Q: What does r²SCAN give for Mg3Pt2Ga3 (space group Cmcm)?
A: The platinum 5d occupation number per atom is 9.2, the DOS-weighted average of E − EF over occupied Pt 5d states is -3.77 eV, the gallium 4s occupation number per atom is 1.4, the DOS-weighted average of E − EF over occupied Ga 4s states is -6.57 eV, the gallium 4p occupation number per atom is 2.7 and the DOS-weighted average of E − EF over occupied Ga 4p states is -3.24 eV.

Task: estimate the r2SCAN+rVV10 result for LaAc3S6 (space group #148).
Answer: lanthanum 5d occupation number per atom 1.7, lanthanum 4f occupation number per atom 0.2, occupied La 4f band center relative to the valence band maximum -0.66 eV, actinium 6d occupation number per atom 1.7, actinium 5f occupation number per atom 0.4 and occupied Ac 5f band center relative to the valence band maximum -1.93 eV

Q: What does r²SCAN give for Ti4Zn2In3 (space group #12)?
A: The indium 5p occupation number per atom is 2.7 and the DOS-weighted average of E − EF over occupied In 5p states is -3.15 eV.

Q: What does r2SCAN+rVV10 give for C18H26CuN4O4 (space group #2)?
A: The nitrogen 2p occupation number per atom is 3.3, the occupied N 2p band center relative to the valence band maximum is -5.14 eV, the hydrogen 1s occupation number per atom is 0.7, the occupied H 1s band center relative to the valence band maximum is -5.93 eV, the copper 3d occupation number per atom is 9.3 and the occupied Cu 3d band center relative to the valence band maximum is -2.20 eV.

Q: What does r²SCAN give for ZrCu2Zn9 (space group #191)?
A: The zirconium 4d occupation number per atom is 3.7, the DOS-weighted average of E − EF over occupied Zr 4d states is -1.97 eV, the copper 3d occupation number per atom is 9.8, the DOS-weighted average of E − EF over occupied Cu 3d states is -3.62 eV, the zinc 3d occupation number per atom is 10 and the DOS-weighted average of E − EF over occupied Zn 3d states is -7.82 eV.

Q: What does r²SCAN give for Nb3PTe3 (space group #176)?
A: The niobium 4d occupation number per atom is 4.4, the DOS-weighted average of E − EF over occupied Nb 4d states is -2.73 eV, the phosphorus 3p occupation number per atom is 3.6, the DOS-weighted average of E − EF over occupied P 3p states is -4.15 eV, the tellurium 5s occupation number per atom is 1.7 and the DOS-weighted average of E − EF over occupied Te 5s states is -11.91 eV.

Q: What does r²SCAN give for CaIrZnGa (space group C2/m)?
A: The gallium 4p occupation number per atom is 2.6 and the DOS-weighted average of E − EF over occupied Ga 4p states is -3.21 eV.

Q: What does r2SCAN+rVV10 give for C12H28N6NiO6 (space group #2)?
A: The nitrogen 2p occupation number per atom is 3.3, the occupied N 2p band center relative to the valence band maximum is -6.58 eV, the hydrogen 1s occupation number per atom is 0.6, the occupied H 1s band center relative to the valence band maximum is -6.63 eV, the nickel 3d occupation number per atom is 8.4 and the occupied Ni 3d band center relative to the valence band maximum is -2.35 eV.

Q: What does r²SCAN give for WNi12In3 (space group #123)?
A: The indium 5p occupation number per atom is 2.5 and the DOS-weighted average of E − EF over occupied In 5p states is -4.11 eV.

Task: estimate the r2SCAN+rVV10 result for Ba2MgAg3Sb4 (space group P-4m2).
Answer: antimony 5p occupation number per atom 4.3 and DOS-weighted average of E − EF over occupied Sb 5p states -2.84 eV

Q: What does r²SCAN give for ErWB4 (space group #55)?
A: The erbium 5d occupation number per atom is 2.1, the occupied Er 5d band center relative to the valence band maximum is -3.89 eV, the tungsten 5d occupation number per atom is 4.8, the occupied W 5d band center relative to the valence band maximum is -3.37 eV, the boron 2p occupation number per atom is 2.5 and the occupied B 2p band center relative to the valence band maximum is -4.56 eV.

Task: estimate the r²SCAN result for Sc5Ga2Si (space group #140).
Answer: scandium 3d occupation number per atom 1.8, DOS-weighted average of E − EF over occupied Sc 3d states -1.50 eV, gallium 4s occupation number per atom 1.2, DOS-weighted average of E − EF over occupied Ga 4s states -6.57 eV, gallium 4p occupation number per atom 2.7 and DOS-weighted average of E − EF over occupied Ga 4p states -2.08 eV

Q: What does r2SCAN+rVV10 give for C18H8BrClF2O3 (space group #2)?
A: The carbon 2p occupation number per atom is 2.6, the occupied C 2p band center relative to the valence band maximum is -5.07 eV, the hydrogen 1s occupation number per atom is 0.7, the occupied H 1s band center relative to the valence band maximum is -5.81 eV, the oxygen 2p occupation number per atom is 4.3 and the occupied O 2p band center relative to the valence band maximum is -4.86 eV.

Task: estimate the r2SCAN+rVV10 result for LiTlRuCl6 (space group #149).
Answer: thallium 6s occupation number per atom 1.9, occupied Tl 6s band center relative to the valence band maximum -3.47 eV, thallium 6p occupation number per atom 0.8, ruthenium 4d occupation number per atom 6.3, occupied Ru 4d band center relative to the valence band maximum -3.29 eV and chlorine 3p occupation number per atom 5.4

Q: What does r²SCAN give for La2CuAu3 (space group #25)?
A: The lanthanum 5d occupation number per atom is 2.2, the DOS-weighted average of E − EF over occupied La 5d states is -2.65 eV, the lanthanum 4f occupation number per atom is 0.2, the DOS-weighted average of E − EF over occupied La 4f states is -2.28 eV, the copper 3d occupation number per atom is 9.7 and the DOS-weighted average of E − EF over occupied Cu 3d states is -2.73 eV.

Q: What does r²SCAN give for Cu2NiSe2 (space group Ibam)?
A: The copper 3d occupation number per atom is 9.7, the DOS-weighted average of E − EF over occupied Cu 3d states is -2.63 eV, the nickel 3d occupation number per atom is 8.8, the DOS-weighted average of E − EF over occupied Ni 3d states is -2.21 eV, the selenium 4p occupation number per atom is 4.7 and the DOS-weighted average of E − EF over occupied Se 4p states is -4.46 eV.

Task: estimate the r²SCAN result for MgAg4Al2 (space group #166).
Answer: silver 4d occupation number per atom 9.8, DOS-weighted average of E − EF over occupied Ag 4d states -5.53 eV, aluminum 3p occupation number per atom 2.9 and DOS-weighted average of E − EF over occupied Al 3p states -3.19 eV

Task: estimate the r2SCAN+U+rVV10 result for MoO(HSO4)(SO4) (space group #14).
Answer: oxygen 2p occupation number per atom 4.8 and occupied O 2p band center relative to the valence band maximum -3.46 eV

Task: estimate the r2SCAN+rVV10 result for C12H12BrIO2 (space group #2).
Answer: carbon 2p occupation number per atom 2.8, occupied C 2p band center relative to the valence band maximum -4.47 eV, hydrogen 1s occupation number per atom 0.7, occupied H 1s band center relative to the valence band maximum -5.32 eV, oxygen 2p occupation number per atom 4.5 and occupied O 2p band center relative to the valence band maximum -3.60 eV

Task: estimate the r²SCAN result for CeCrOSe2 (space group #12).
Answer: oxygen 2p occupation number per atom 4.8, DOS-weighted average of E − EF over occupied O 2p states -4.75 eV, selenium 4p occupation number per atom 4.6 and DOS-weighted average of E − EF over occupied Se 4p states -3.33 eV

Task: estimate the r2SCAN+rVV10 result for Rb2AcNpSe4 (space group P2/m).
Answer: neptunium 5f occupation number per atom 4.2, occupied Np 5f band center relative to the valence band maximum -0.70 eV, selenium 4p occupation number per atom 4.8 and occupied Se 4p band center relative to the valence band maximum -2.60 eV

Task: estimate the r2SCAN+rVV10 result for P5N5Br10 (space group #2).
Answer: phosphorus 3p occupation number per atom 1.7, occupied P 3p band center relative to the valence band maximum -5.55 eV, nitrogen 2p occupation number per atom 4.4, occupied N 2p band center relative to the valence band maximum -3.04 eV, bromine 4p occupation number per atom 5.2 and occupied Br 4p band center relative to the valence band maximum -1.71 eV

Task: estimate the r2SCAN+rVV10 result for C15H15BrO3 (space group #4).
Answer: bromine 4p occupation number per atom 5.0 and occupied Br 4p band center relative to the valence band maximum -3.03 eV

Task: estimate the r²SCAN result for Cr2Zn2Al7 (space group C2/m).
Answer: chromium 3d occupation number per atom 5.5, DOS-weighted average of E − EF over occupied Cr 3d states -1.97 eV, zinc 3d occupation number per atom 9.9, DOS-weighted average of E − EF over occupied Zn 3d states -8.12 eV, aluminum 3p occupation number per atom 2.3 and DOS-weighted average of E − EF over occupied Al 3p states -4.18 eV